Computed values

crystal; symmetry; case; method; remark; result
A-lanthanum sesquioxide; -; Zr substitutional on La next to a Si substitutional on La, charge +2, C1 but nearly Cs symmetry, local vibrational mode: the highest of 4 found about its light atoms, mainly a stretch of O-Si; RPBE at r2SCAN's lattice; its lab check passed, but had no case like this; harmonic frequency 857 cm-1
am-Ga₂O₃; -; O atom (bonded to 3 Ga at 1.79 to 1.95 Å), undefected host, quenched structure no. 8; r2SCAN with semicore states; "such values missed their lab check; a learned potential made the glass"; ¹⁷O QCC (C_Q) 5.09 MHz
wurtzite aluminium nitride; -; Ca substitutional on Al next to a Ca substitutional on Al, charge -1, spin 1/2, about Cs symmetry, nucleus: Al with 4 N at 1.84 to 1.89 Å, 1.84 Å from the atom with the most spin, mean of 2 alike; PBEsol on HSE06 geometries; -; "e²qQ/h of ²⁷Al 3.78 MHz; integrated spin magnetization in the atom's Voronoi volume 0.000 electrons"
ferroelectric orthorhombic hafnium(IV) oxide; -; Si substitutional on Hf next to a C substitutional on O, charge -1, spin 1/2, on the O site with 4 Hf at a mean 2.18 Å, about C1 symmetry, nucleus: C with 1 Si at 1.86 Å and 3 Hf at 2.32 to 2.42 Å, part of the defect and with the most spin; HSE06 hybrid DFT; "this charge is never the stable one; the electron may be partly the host's own"; "A_iso(¹³C) 57.1 MHz; anisotropic ¹³C HFC A_aniso (A∥ = A_iso + 2A_aniso) 61.3 MHz; integrated spin magnetization in the atom's Voronoi volume 0.710 electrons; integrated s spin density inside the atomic PAW sphere 0.020 electrons; p contribution to the site's PAW-sphere spin magnetisation 0.351 electrons"
[Sn(C₂H₃O₂)(OH)(H₂O)] dissolved in water; -; "distorted trigonal pyramidal, singlet, ligand bound by 1 carboxyl O; ligand, in any protonation state: acetate"; B3LYP-D4/C-PCM with no outer waters; -; maximum harmonic frequency ω_max 3778 cm-1
4H-SiC(11-20) with 18.6 F per nm² adsorbed onto the initially bare surface; -; removal of one surface atom as SiF4(g), in-plane supercell area: 1.07 nm2; r2SCAN+rVV10; "not checked against measurements; a rebuilt layer, which a real surface needn't reach; an upper bound"; energy required for removal at the least strongly held site found, any ligands being taken from the surface 1.16 eV
bare cubic TaN(100), distorted; -; "F atom (bonded to C; one of 2 alike) of intact adsorbed CHF3, coverage 0.65 per nm²"; RPBE ΔSCF on r2SCAN+rVV10 geometries; "its lab check passed, but had no case like this; the thin slab distorts; the surface is metastable, as it has a lower form; the slab is probably too thin, so it may be 0.4 eV off; the hole is probably overscreened in this small cell"; F 1s core-level binding energy (CLBE, Fermi-level reference, aligned to one measured peak) 689.74 eV
Si0.5Ge0.5(100)-(2×1), with one H on each dimer atom; -; "etch step (*Si)Ge(OH)3 + H2O(g) + H2O(g) → *SiH + Ge(OH)4(g) + H2O(g) (H2O breaking the last Ge-Si back bond, with a second H2O as the proton's relay; once the site has reacted with 2 H2O), at the Ge that starts bonded to O at 1.78, O at 1.79, O at 1.80 and Si at 2.40 Å, whose 2.40 Å bond breaks, 1.22 nm² cell"; r2SCAN+rVV10; "may include the relief of strain in an etched pit; one random arrangement of the alloy"; zero-point vibrational energy (ZPVE) correction to the reaction energy, with reactants and products at infinite separation -0.02 eV
TiN/o-Hf₀.₅Zr₀.₅O₂/TiN stack in short circuit ((001)-oriented Pca2_1 film, N-terminated (111) electrodes); -; 8 cation planes thick, ordered alloy, rock-salt TiN strained to fit the film, abrupt single-domain model, polarization counted from cubic fluorite, with 1 O removed for each outermost cation at its top interface, polarized away from the top interface; PBEsol with a finer k-mesh on r2SCAN+rVV10 geometries; the same calculation in HSE06 missed its lab check; "EC − EF at the interface that the polarisation points away from 2.03 eV; electron Schottky barrier height with polarization pointing toward the interface 4.01 eV; hole Schottky barrier height with polarization pointing away from the interface 2.10 eV; hole injection barrier at the electrode to which the polarization points 0.12 eV"
CO₂(ads) → CO(ads) + O(ads) on Si-terminated Mo₃Si(110) at an O precoverage of 17.0 nm⁻²; -; periodic surface cell of 1.35 square nanometres; harmonic transition-state theory on RPBE//rev-vdW-DF2; "the surface itself rearranges; the layer rearranges into a lower form than its reference; an adsorbed state may be short-lived; the layer has a lower arrangement that the search missed; counts from the reactant's rearranged layer; the top may be too high, as its layer is in a higher form than the reactant's; the search may have missed a lower arrangement of the layer; may include a further rebuilding of the surface"; "log₁₀ of the forward rate constant kf (s⁻¹) at 200 °C -10.7; log₁₀ of the forward rate constant kf (s⁻¹) at 300 °C -6.7; log₁₀ of the forward rate constant kf (s⁻¹) at 400 °C -3.8"
amorphous indium gallium zinc oxide with an atomic ratio of In:Ga:Zn = 2:3:1; -; nearest metal to an H on metal at an O vacancy holding two H (charge 0); r2SCAN ΔSCF; "not checked against measurements; a learned potential made the glass; some sites include a lasting rearrangement of the glass"; "ΔBE(In 3d) relative to the In mean in the defect-free film (max of 5 In sites) 0.19 eV; intersite spread in the chemical shift of the In 3d photoelectron binding energy (1σ, restricted to the 5 sites where that atom is In) 0.16 eV"
Se-substitutional Si in freestanding ML 1T-HfSe₂; -; -; HSE06 hybrid DFT; such sites, shapes and spins missed their lab check; "M_tot (spin only, q = 0) 0.0 Bohr magnetons; nearest-neighbor Si–Hf distance in charge state 0 2.57 angstrom; Bader partial charge on the Si atom, cell charge 0 -0.63 e; M_tot (spin only, q = -1) 1 Bohr magnetons; nearest-neighbor Si–Hf distance in charge state -1 2.59 angstrom; Bader partial charge on the Si atom, cell charge -1 -0.96 e"
zinc-blende InAs; F-43m; P on As's site, neutral; r2SCAN + T-matrix; "not checked against measurements; the host's gap nearly or wholly closes in this functional"; lowest resonant phonon-scattering frequency, sharp or broad, from the scattering phase shifts 2.3 THz
MoCl₅ on the GaN(0001) surface with 3/4 ML NH₂ and 1/4 ML NH₃ on the top Ga atoms; -; intact molecule, surface coverage 0.95 nm^-2; RPBE-D3//r2SCAN+rVV10; "not checked against measurements; the gap nearly closes, so it's sensitive to the cell and method; the slab has an unscreened polarization field"; adsorption energy, negative when adsorption is favourable -0.64 eV
a shorted capacitor of polar (Pca21) Hf0.5Zr0.5O2 (001) between W(110) electrodes; -; 8 cation planes thick, ordered alloy, bcc W strained to fit the film, abrupt single-domain model, polarization counted from cubic fluorite, polarized from bottom to top, with one added O atom between cation planes 5 and 6 from the bottom, one per 79 Å², neutral cell; r2SCAN+rVV10; not checked against measurements; "distance from the added O to the nearest Zr after relaxation 2.07 angstrom; distance from the added O to the nearest O (after relaxation) 2.36 Å; distance from the added O to the nearest Hf after relaxation 2.05 angstrom"
amorphous ternary oxide containing indium and zinc in a mole ratio of 1 to 2; -; "O atom (bonded to 2 In and 2 Zn; 2.92 Å from the defect) at an O vacancy holding one H (charge +1; as H on metal; the missing O was bonded to 2 In and 2 Zn; nearest metals Zn at 2.0 Å, In at 2.1 Å, Zn at 2.1 Å, In at 2.5 Å and Zn at 2.9 Å)"; LAK on r2SCAN geometries; "such values missed their lab check; a learned potential made the glass"; ¹⁷O QCC (C_Q) 2.79 MHz
amorphous indium gallium zinc oxide with an atomic ratio of In:Ga:Zn = 1:2:1; -; "Ga atom (neighbours O at 1.78, 1.85, 1.86 and 2.10 Å; nearest metal Zn at 2.91 Å; 2.61 Å from the defect) at an O vacancy (charge +2; the missing O was bonded to 1 In, 1 Ga and 1 Zn; nearest metals In at 2.1 Å, Zn at 2.3 Å, Ga at 2.6 Å, Ga at 3.7 Å and Ga at 3.9 Å)"; LAK on r2SCAN geometries; "such values missed their lab check; a learned potential made the glass; the sign means little, as η is near 1"; "C_Q(⁷¹Ga) 36.8 MHz; electric field gradient asymmetry parameter 0.96"
reaction hfac* → CF3CCHC(CF3)O* + O* on Al/Cu-terminated θ-CuAl2(101); -; hfac: hexafluoroacetylacetonate; RPBE//rev-vdW-DF2; "the surface itself rearranges; further bonds break past the saddle"; intrinsic activation energy of the surface step, from the adsorbed reactant 0.56 eV
OH-terminated α-cristobalite SiO₂(101) with 4.9 OH nm⁻² as single silanols; -; "reaction Mg-O-H* + AlMe3 → Mg-O-AlMe2* + CH4 (next cycle's ligand exchange; following O-H* + MgCp2 → O-Mg(C5H5)* + CpH and then O-Mg(C5H5)* + H2O → O-Mg(OH)* + CpH; the grafted Mg is bonded to two O and one OH of the surface), computational cell spanning 1.63 nm^2"; RPBE//r2SCAN+rVV10; "not checked against measurements; includes a rearrangement of the surface; other bonds change too; the reference surface relaxed to a lower form; the starting fragment isn't quite the equation's; the surface rearranged as it relaxed"; pre-reaction adsorption energy (negative = energetically favorable) -0.67 eV
reaction Ru(acac)2(CO)2* → Ru(acac)2(CO)* + CO* on Ru(0001) precovered with 5.7 NH per nm²; -; 1.59 nm² cell, acac: acetylacetonate; harmonic transition-state theory on r2SCAN+rVV10//rev-vdW-DF2; "the same calculation in rev-vdW-DF2 missed its lab check on clean surfaces' barriers; may be too fast, as any rise to the separated fragments isn't counted"; "log₁₀ of the forward rate constant kf (s⁻¹) at 200 °C 9.3; log₁₀ of the forward rate constant kf (s⁻¹) at 300 °C 9.8; log₁₀ of the forward rate constant kf (s⁻¹) at 400 °C 10.2"
bilayer of GaSe-type Ga2SSe (Se-Ga-Ga-S from the bottom) on GaSe sliding from AbbA BccB to AbbA CaaC stacking; -; stacking order: bottom → top, anions: uppercase, in-plane lattices: strained to match; r2SCAN+rVV10; "not checked against measurements; the shear stress is rough"; peak interlayer shear stress (out of AbbA CaaC stacking) 257 MPa
rhombohedral LaAlO3; R-3c; N on O's site next to a vacancy of La, in its lowest form at each charge; HSE06 hybrid DFT; "rough, as the host's stress is far from linear; the supercell may bias an open shell's anisotropy; not checked against measurements"; "change in defect formation energy at -1.5% volumetric strain under hydrostatic deformation, charge state +1, Fermi level at the VBM 52 meV; change in defect formation energy at +1.5% volumetric strain under hydrostatic deformation, charge state +1, Fermi level at the VBM -65 meV; change in defect formation energy at +2% biaxial strain in the (001) plane for charge state +1, with the Fermi level at the VBM -64 meV; E_form(ε = -1%) − E_form(ε = 0), uniaxial σ ∥ [100], q = +1, EF = EV, lowest-energy orientation 71 meV"
wurtzite GaN with Be on 25% of the cation sites and Sn on 25% of the cation sites; -; stress-free, one quasi-random Ga24Be12Sn12N48 cell, uniform polarization reversal through the layered hexagonal structure; r2SCAN+rVV10; not checked against measurements; "energy barrier for polarization reversal 354.1 meV per formula unit; reaction energy of polarization switching, E_final − E_initial, without dopant rearrangement 12.4 meV per formula unit; Ps along c (ΔP/2) 132.5 μC cm⁻²"
[Y(SO₄)(OH)(H₂O)₆] dissolved in water; -; "dodecahedral, singlet, ligand bound by 1 sulfuryl O; ligand, in any protonation state: sulfate"; B3LYP-D4/C-PCM with no outer waters; -; maximum harmonic frequency ω_max 3840 cm-1